{"compound": "CGe6Si", "space_group": "Cm", "system": "(010) face, 5.6 Å film", "method": "hybrid DFT (HSE06)", "density of states N(E) averaged over approximately E_F ± 0.2 eV [states/eV per atom]": 0.182}
{"compound": "nickel platinum silicide Ni7PtSi4", "space_group": "I-42m", "method": "DFT (r2SCAN)", "D_calc [g/cm3]": 7.889, "⟨d_NN⟩ [Å]": 2.282, "lattice parameter a [Å]": 5.282, "lattice parameter c [Å]": 10.84, "average bond length from Pt to its 10 closest atoms [Å]": 2.545, "average bond length from Ni to its 10 closest atoms [Å]": 2.518}